{"compound": "silicon (100) surface (2×1) whose dimers each carry one hydrogen atom and one OH group, with all the groups on the same side of the row", "system": "F atom (bonded to Si of the surface; one of 2 alike) of reacted SF4 (split into F2S (with no bond to the surface) and 2 × F (on Si)), coverage 0.85 per nm²", "method": "PBEsol ΔSCF on r2SCAN+rVV10 geometries", "remark": "not checked against measurements; the surface is metastable, as it has a lower form; other products may be lower", "core-level F 1s binding-energy shift relative to F bonded to S in gaseous SF₄, a mean over 4 such atoms [eV]": -3.60}
{"compound": "Br:CdS in the wurtzite (P6₃mc) phase at [Br] = 1.2×10²¹ cm⁻³ (6.25% of the S sites)", "system": "periodic array of neutral dopants, at the undoped r2SCAN+rVV10 lattice, no spin-orbit coupling", "method": "TASK on r2SCAN geometries", "remark": "not checked against measurements", "doped-to-undoped band velocity ratio at the Fermi surface, corrected for supercell band folding": 0.99, "Bloch character of the unfolded band at the Fermi energy [%]": 94, "Br character of the band at the Fermi surface [%]": 2.7, "pre-doping band weight on the replaced atom at E_F [%]": 3.0}
{"compound": "β-Si₃N₄", "system": "P_{Si}-Hf_{Si} associate, charge 0, spin 1/2, about C1 symmetry, nucleus: P with 4 N at 1.57 to 1.67 Å, part of the defect, 3.07 Å from the atom with the most spin", "method": "DD-PBE0 on HSE06 geometries", "remark": "this charge is never the stable one", "atomic spin population (Voronoi partitioning) [electrons]": 0.024}
{"compound": "OsAl", "space_group": "Pm3̄m", "system": "vacancy-assisted Pd migration, on Al's site, paired with a vacancy of Al", "method": "DFT-r2SCAN", "remark": "not checked against measurements; a lower, disordered structure isn't counted; in the lowest pair an atom of Os has filled the Al vacancy and left its own site empty", "solute–vacancy binding enthalpy at 0 K (positive when the pair is bound) [eV]": 0.45}
{"compound": "monoclinic HfO₂", "system": "Ca_{Hf} defect, charge -1, spin 1/2, about C1 symmetry, nucleus: Hf with 7 O at 2.04 to 2.22 Å, 2.2 Å from the atom with the most spin", "method": "PBEsol on HSE06 geometries", "remark": "this charge is never the stable one", "atomic spin population (Voronoi partitioning) [electrons]": -0.009}
{"compound": "zinc-blende CdTe", "space_group": "F-43m", "system": "Ta on Cd's site, charge +3", "method": "DFT-r2SCAN", "⟨q_Bader⟩ over 4 Te atoms at 2.6 Å from the defect centre [e]": -0.64, "⟨q_Bader⟩ over 11 Cd atoms at 4.8 Å from the defect centre [e]": 0.60}
{"compound": "N₂H₄ on anatase TiO₂(101) fluorinated to 5.2 nm⁻² terminal F plus 5.2 nm⁻² bridging F", "system": "coverage 0.86 per nm², intact", "method": "r2SCAN+rVV10", "remark": "not checked against measurements", "binding energy to the surface (negative if bound) [eV]": -1.03}
{"compound": "reactant complex of the gas-phase reaction CoCp(CO)2 + Si(OH)(OSiH3)3 → Co(OH)(CO)2 + Si(OSiH3)3(cyclo[CHCHCHCHCH])", "system": "singlet; second reactant: a molecular model of a lone silanol; surface modeled: silica", "method": "PW6B95-D3(BJ)//ωB97X-D3(BJ)", "remark": "not checked against measurements", "H − H(separated reactants) at 298 K [kJ mol⁻¹]": -33.2}
{"compound": "wurtzite GaN", "space_group": "P63mc", "system": "Be on Ga's site next to Mn on Ga's site, in its lowest form at each charge", "method": "DFT-r2SCAN", "remark": "not checked against measurements", "lowest of the three principal elastic dipole components, charge -1, Fermi level pinned to the VBM (positive = lattice dilation) [eV]": -9.3, "intermediate principal value of the elastic dipole tensor (positive = expansive) for charge state -1, Fermi level at the VBM [eV]": -7.1, "highest elastic dipole principal value for the defect with charge -1, Fermi level at the top of the valence band (expansion positive) [eV]": -5.0}
{"compound": "solid Al3Dy(Me)12", "system": "molecular crystal, space group P21/c, 8 formula units per primitive cell", "method": "r2SCAN+rVV10//rev-vdW-DF2", "remark": "the same calculation in rev-vdW-DF2 missed its lab check on differences between like compounds", "static-lattice sublimation energy [kJ mol⁻¹]": 121.0, "enthalpy of sublimation at 298 K, estimated as the static sublimation energy minus 2RT [kJ mol⁻¹]": 116.1}
{"compound": "the reaction SiH2I2* → SiHI2* + H* on Si-terminated tetragonal WSi2(112) precovered with 9.6 CO per nm²", "system": "1.24 nm² cell", "method": "harmonic transition-state theory on optB88-vdW//rev-vdW-DF2", "remark": "the same calculation in rev-vdW-DF2 missed its lab check on clean surfaces' barriers; the surface itself rearranges; the layer rearranges into a lower form than its reference; an adsorbed state may be short-lived; the layer has a lower arrangement that the search missed; counts from the reactant's rearranged layer; the search may have missed a lower arrangement of the layer; may include a further rebuilding of the surface; the layer is metastable; only an estimate, as no saddle converged", "log10 k_fwd (s⁻¹) at 200 °C": -10.3, "log10 k_fwd (s⁻¹) at 300 °C": -6.3, "log10 k_fwd (s⁻¹) at 400 °C": -3.5}
{"compound": "amorphous GeO2", "system": "one NH3 molecule, at one cell's bottleneck, in a ring of 9 Ge and 9 O atoms, centred 2.01 Å from the nearest atom of the undisturbed glass, closest contact H to O 2.07 Å", "method": "transition-state theory on r2SCAN+rVV10", "remark": "not checked against measurements; a learned potential made the glass; a lower path may be missing; uncertain by an order of magnitude or more; a real film may be far more permeable", "decimal logarithm of the permeability P (mol m⁻¹ s⁻¹ Pa⁻¹) of that simulation cell in the dilute-gas limit at 200 °C": -17.7, "decimal logarithm of the permeability P (mol m⁻¹ s⁻¹ Pa⁻¹) of that simulation cell in the dilute-gas limit at 400 °C": -17.0}
{"compound": "reaction MoH2Cp2* → MoH2(cyclo[CCHCHCHCH])(Cp)* + H* on Mo(110) precovered with 11.4 O per nm²", "system": "1.75 nm² cell", "method": "rev-vdW-DF2", "remark": "the layer has a lower arrangement that the search missed; the barrier may be far too high, as the path may not begin at the reactant's lowest pose", "ν_imag of the transition state (magnitude, slab frozen) [1/cm]": 914, "q_Bader(ads) at the TS [e]": -0.69, "ZPE difference between transition state and initial state [eV]": -0.16}
{"compound": "Zn₂SnO₄ (P₄₁₂₂) doped to 1.5×10²¹ cm⁻³ with Sb on the Sn sublattice (12.5% of sites)", "system": "periodic array of neutral dopants, at the undoped r2SCAN lattice, no spin-orbit coupling", "method": "HSE06 on r2SCAN geometries", "remark": "not checked against measurements", "ratio of free-electron concentration to dopant concentration": 1, "calculated forbidden energy gap of the dopant-free host [eV]": 3.226}
{"compound": "HfZrO4", "space_group": "Pc", "system": "C on O's site next to Mg on Hf's site, an ordered alloy, in its lowest form at each charge", "method": "DD-r2SCAN", "remark": "not checked against measurements", "(−/2−) thermodynamic transition level above the valence band edge [eV]": 4.15, "∂(ε(-1/-2) − E_VBM)/∂P [meV/GPa]": 8, "pressure derivative of the (-1/-2) level depth below the conduction-band minimum [meV/GPa]": 5}
{"compound": "reactant-side complex (gas-phase protolysis, In(CH₃)₂Cl + HCl → In(CH₃)Cl₂ + CH₄)", "system": "singlet", "method": "ωB97M-V//ωB97X-D3(BJ)", "remark": "not checked against measurements", "H − H(separated reactants) at 298 K [kJ mol⁻¹]": -30.7}
{"compound": "amorphous InGaZnO₄ surface model (OH coverage = 6.9 nm⁻²)", "system": "band of the bend of OH bonded to Hf and In (the lower in wavenumber of 2 such; one mode per cell) at the reacting site before the step O-HfCl3* + H2O → O-HfCl2(OH)* + HCl (earlier: HfCl4 binds at O-H and loses Cl as HCl), 1.2 nm² cell", "method": "DFT-PBEsol", "remark": "not checked against measurements; one small patch, and a learned potential made the glass; other bonds also changed, which the equation doesn't show; rough, from few k-points", "IR intensity per cell summed over both in-plane directions [km/mol]": 17}
{"compound": "SiH₂I₂* → SiH₂I* + I* on tetragonal MoSi₂(112), Si-terminated, 4.0 N(CH₃)₂ nm⁻² precoverage", "system": "1.24 nm² cell", "method": "harmonic transition-state theory on r2SCAN+rVV10//rev-vdW-DF2", "remark": "the same calculation in rev-vdW-DF2 missed its lab check on clean surfaces' barriers; the barrier may be too high, as the path starts above the reactants' lowest state; the surface itself rearranges; the layer rearranges into a higher form than its reference, and a lower one may exist; DFT didn't follow the whole path", "log10 k_fwd (s⁻¹) at 200 °C": -2.1, "log10 k_fwd (s⁻¹) at 300 °C": 0.5, "log10 k_fwd (s⁻¹) at 400 °C": 2.3, "lg(k_rev/s⁻¹) at 300 °C, site-normalised, unit coverages": -6.8, "log10 of the reactive sticking probability at 300 °C, assuming no blocking by the layer": -12.9}
{"compound": "cleavage of adsorbed SiHCl₃ to adsorbed SiHCl₂ plus adsorbed Cl on Ru/Si-terminated CsCl-type RuSi(110) precovered to 16.5 Ru per nm²", "system": "0.97 nm² cell", "method": "r2SCAN+rVV10//rev-vdW-DF2", "remark": "the same calculation in rev-vdW-DF2 missed its lab check on clean surfaces' barriers; the program warned about an electronic state; the saddle is mainly another motion than the bond's breaking; further bonds break past the saddle", "energy of the activated complex relative to the reactant in the gas phase [eV]": -1.04}
{"compound": "AlMe2(OiPr) adsorbed on hydroxylated wurtzite ZnO(0001), with 5.6 bridging OH per nm²", "system": "coverage 0.92 per nm², intact", "method": "r2SCAN+rVV10", "remark": "the slab has an unscreened polarization field; a bond of the surface opens", "minimum C-Zn distance between adsorbate C and surface Zn [Å]": 2.32, "minimum O-Zn distance between adsorbate O and surface Zn [Å]": 2.09, "minimum Al-O distance between adsorbate Al and surface O [Å]": 1.77, "largest Al-O bond length change, adsorbed minus free molecule [Å]": 0.118, "largest Al-C bond length change, adsorbed minus free molecule [Å]": 0.105, "largest C-O bond length change, adsorbed minus free molecule [Å]": 0.026}
{"compound": "reaction WH2Cp2(g) + 5 HCHO(g) → W(s) + 5 C2H2(g) + 5 CO(g) + 6 H2(g)", "method": "ωB97M(2) with measured sublimation enthalpies", "remark": "the same calculation in ωB97M-V missed its lab check", "reaction enthalpy at 298 K [eV]": 9.94}
{"compound": "amorphous In-Zn oxide (In:Zn = 1:2)", "system": "defect-free", "method": "LAK on r2SCAN geometries", "remark": "such values missed their lab check, which had only other elements; a learned potential made the glass", "mean ¹¹⁵In NQCC magnitude (C_Q, average of 7 quenched configurations) [MHz]": 188, "minimum over 7 quenched structures of the average absolute quadrupolar coupling C_Q for ¹¹⁵In [MHz]": 176, "upper end of the range of mean ¹¹⁵In C_Q magnitudes across 7 quenched samples [MHz]": 203, "1σ variation of the mean ¹¹⁵In C_Q magnitude across 7 quenched samples [MHz]": 11}
{"compound": "surface reaction Ni(tmeda)Cl₂(a) + AlI₃(a) → Ni(tmeda)Cl(a) + AlClI₃(a) on a slab of Al-terminated NiAl(100)", "system": "tmeda: tetramethylethylenediamine", "method": "r2SCAN+rVV10//rev-vdW-DF2", "remark": "this method puts whole depositions too far uphill; an adsorbate has partly split", "ΔE of reaction with adsorbates at infinite separation [eV]": -0.36}
{"compound": "cubic BN (F-43m) with S on 6.25% of the N sites (5.3×10²¹ cm⁻³)", "system": "periodic array of neutral dopants, at the undoped r2SCAN lattice", "method": "DFT-r2SCAN", "remark": "the same calculation in HSE06 missed its lab check", "spin–orbit coupling (SOC) correction to the optical mass for rigid-band filling of the pure host to the same electron density [%]": 0.0}